First-principles data

Calculations on the reaction Ru(cyclo[CH2CHCHCHCHCH])* → Ru* + cyclo[CH2CHCHCHCHCH]* on Ru(0001) precovered with 9.8 O per nm² (1.02 nm² cell) with rev-vdW-DF2 (remark: this method puts whole depositions too far uphill; the layer rearranges into a higher form than its reference, and a lower one may exist; an adsorbed state may be short-lived) yield a ΔrE for separately adsorbed species of 0.87 eV.

With HSE06 on r2SCAN geometries, we obtain for an In atom (bonded to 5 O; to 6 O without the defect; 2.94 Å from the defect) at interstitial H (charge -1; as a hydroxyl; nearest metals Ga at 2.2 Å, Zn at 2.4 Å, Ga at 2.4 Å, In at 2.9 Å and Ga at 3.0 Å) in InGaZnO4 in the amorphous state (remark: such values missed their lab check, which had only other elements; a learned potential made the glass; metals trap two of the electrons, and in HSE06 such forms are almost never as stable as charge +1; includes a lasting rearrangement of the glass) a quadrupole coupling constant C_Q of ¹¹⁵In of -197 MHz.

With scalar-relativistic PBE0, we obtain for a neutral C atom interacting with a neutral Ni atom in vacuum (lowest electronic state found, relative to the separate atoms) (remark: not checked against measurements) an interaction energy at a separation of 0.8 Å of 50.53 eV, an interaction energy at a separation of 0.9 Å of 27.50 eV, an interaction energy at a separation of 1 Å of 14.45 eV, an interaction energy at a separation of 1.1 Å of 6.678 eV, an interaction energy at a separation of 1.2 Å of 1.985 eV and an interaction energy at a separation of 1.3 Å of -0.819 eV.

Calculations on (AlH3)2(g) → 2 AlH3(g) with CCSD(T)//ωB97X-D3(BJ) (remark: not checked against measurements) yield a 0 K bond dissociation energy of 1.45 eV.

Calculations on gaseous AsH2(NH2) (name: aminoarsine) with PBE0-D3(BJ)//ωB97X-D3(BJ) (remark: not checked against measurements) yield an ionisation energy (vertical) of 9.77 eV and an adiabatic ionization energy of 8.55 eV.

With r2SCAN molecular dynamics, we obtain for the recoil ejection of O from the surface of fluorinated α-Al2O3(0001), with 15.3 bridging F per nm² (kick along the outward normal to the O atom, which has 4 O-Al bonds to the surface and lies 2.07 Å below the highest atom, 1.37 nm² cell at 0 K, one trajectory after a recoil of 23.24 eV) a change in potential energy ΔU at t = 58.33 fs of 18.05 eV, a change in potential energy ΔU at t = 73.47 fs of 18.75 eV, a change in potential energy ΔU at t = 91.91 fs of 18.47 eV and a change in potential energy ΔU at t = 106.66 fs of 18.62 eV.

With DFT-PBEsol, we obtain for P21/c monoclinic ZrO2 with 6.25% Gd and 6.25% Ga cation-site substitution and 3.12% compensating O-site vacancies (stress-free, one quasi-random Zr28Gd2Ga2O62 cell) an εr^S (static, mean) of 20.6, an ε_min^S (static, smallest principal value) of 17.7, a median principal value of the static relative permittivity tensor, constant strain of 21.6 and a greatest principal value of the static relative permittivity tensor at zero strain change of 22.6.

Calculations on the gas-phase electron-impact dissociative ionization (CF3)2CHOH + e⁻ → CF3⁺ + CF3CHOH + 2e⁻ (parent molecule: hexafluoroisopropanol) with CCSD(T)//ωB97X-D3(BJ) yield a 0 K thermochemical limit for the reaction of 12.92 eV.

Calculations on gaseous CF3CH=CF2 (name: 1,1,3,3,3-pentafluoropropene) with binary-encounter-Bethe (BEB) theory on Hartree-Fock orbitals with an ωB97M-V threshold (remark: not checked against measurements) yield an E(σ_max) for electron-impact ionization of 117 eV.

Calculations on the gas-phase reaction HfI4 + Si(OH)2(OSiH3)2 → Hf(OSi(OH)(OSiH3)2)I3 + HI (second reactant: a molecular model of a geminal silanol; surface modeled: silica) with transition-state theory with Eckart tunneling on PBE0-D3(BJ)//ωB97X-D3(BJ) (remark: not checked against measurements; another of the model's groups binds in the highest saddle, which may lie too low; overstated, as the saddle lies below the reactants) yield a base-10 logarithm of the limiting high-pressure rate constant k∞ in cm³ molecule⁻¹ s⁻¹ at 100 °C of -14.9, a base-10 logarithm of the limiting high-pressure rate constant k∞ in cm³ molecule⁻¹ s⁻¹ at 200 °C of -15.3, a base-10 logarithm of the limiting high-pressure rate constant k∞ in cm³ molecule⁻¹ s⁻¹ at 300 °C of -15.6 and a base-10 logarithm of the limiting high-pressure rate constant k∞ in cm³ molecule⁻¹ s⁻¹ at 400 °C of -15.8.

With r2SCAN+rVV10, we obtain for the etch step (*Ge)2(*GeH)GeH + H2O(g) → (*Ge)2GeH(OH) + *GeH2 (H2O breaking the Ge-Ge dimer bond) on Ge(100)-(2×1), with one H on each dimer atom (1.28 nm² cell) (remark: its k-points omit Γ, so the gap may be too wide) a theoretical band gap of the thin slab before the reaction step, including surface states of 1.38 eV, a theoretical electronic gap of the thin slab model at the TS geometry, counting surface states of 1.35 eV and a theoretical energy gap Eg of the thin slab with its surface states after reaction, before product desorption of 1.49 eV.

With r2SCAN ΔSCF on r2SCAN+rVV10 geometries, we obtain for a surface Cu atom (bonded to 9 Cu, and to Mo of the adsorbate; 0.1 Å below the adsorbate-free surface's top heavy atom) beside the adsorbed product of the step MoOCl4 → MoOCl3* + Cl* on adsorbate-free Cu (111) facet (coverage 1.14 per nm²) (remark: its lab check passed, but had no case like this; may be in another magnetic state; the product may have lower forms) an EB(Cu 2p3/2) (EF = 0, calibrated to one experimental line) of 932.96 eV, a Cu 2p3/2 binding energy shift relative to the substrate peak of 0.16 eV, a Cu 2p3/2 BE shift from the substrate line (initial-state part only) of 0.39 eV and a final-state relaxation term in BE(Cu 2p3/2) − BE(substrate Cu 2p3/2) of -0.23 eV.

Calculations on (cyclopentadienyl)tris(dimethylamido)hafnium adsorbed on a full inhibitor layer of C6H6 (bound by C6H6 → C6H5* + ½ H2; 2.7 per nm²) on bare W(110) (1.48 nm² cell) with optB88-vdW//r2SCAN+rVV10 (remark: not checked against measurements) yield an energy change on adsorption of the intact molecule (negative if bound) of -1.05 eV.

Calculations on the gas-phase dissociation AcOMe⁻ (in loosely held pieces) → CH3OC(O)CH2⁻ + H (parent molecule: methyl acetate) with ωB97M-V//ωB97X-D3(BJ) (remark: not checked against measurements; the ion is at best metastable) yield a fragmentation energy at 0 K of 2.17 eV.

Calculations on one Na atom on free-standing monolayer h-BN with a 21.8° tilt boundary of pentagons and heptagons, with N-N bonds with RPBE on r2SCAN+rVV10 geometries (remark: not checked against measurements) yield a crossing barrier from the upper face to the lower face, with the landed adatom as initial state of 5.13 eV and a penetration barrier from below, relative to the landing site of 5.11 eV.

With RPBE//rev-vdW-DF2, we obtain for SiCl2SiCl3(ads) → SiCl3(ads) + SiCl2(ads) on TiSi(210) (Si termination, cell axes b < c < a) (remark: not checked against measurements) a ΔrE for separately adsorbed species of -0.27 eV.